DFT results

WTb16P15 [#229] by DFT (PBEsol) (remark: 4f moments left out) => largest atomic moment 2.06 μB, magnetisation 0.00 T, size of the spin polarisation at Fermi level 0.00 %, lead of parallel spins over the best other order -33 meV per magnetic atom